Simulation summary

monoclinic CrZn13 (space group C2/m, No. 12) / SevenNet-l3i5 (machine-learned potential) / volume 15 Å³/atom
tetragonal In5Sb3As2 (space group I-4m2, No. 119), -0.75% biaxial strain in the (001) plane / PET-OMat-S (machine-learned potential) / volume 33 Å³/atom
Ge3Si3N8 (space group R3), -3.6% biaxial strain in the (0001) plane / PET-OMAD-S (machine-learned potential) / volume 10 Å³/atom
rhombohedral V2Mo4Co7 (space group R-3m, No. 166) / GGA-PBE / volume 12 Å³/atom
orthorhombic Ti2CSi (space group Pmc21, No. 26) / GGA-PBEsol / volume 12 Å³/atom
orthorhombic Ba2ScNbO6 (space group Amm2, No. 38) / GGA-PBE / volume 15 Å³/atom
Ge7SeTe6 (space group R3), -1.2% biaxial strain in the (0001) plane / GGA-PBEsol / volume 25 Å³/atom
rhombohedral Zn2SSe (space group R-3m, No. 166) / PET-OMAD-S (machine-learned potential) / volume 17 Å³/atom